First-principles data

Crystal; Space group; Theory; Volume per atom [A^3/atom]
Ba2CaGeTe4; P2/m; LDA; 33.8
Au3CdMg2Zn2; Immm; r2SCAN+rVV10; 17.0
Ca4Ga5InSi2; Imm2; PET-OMat-S (machine-learned potential); 23.6
Ag2CdSSeSnTe2; Cm; PET-MAD-S 1.6 (machine-learned potential); 29.9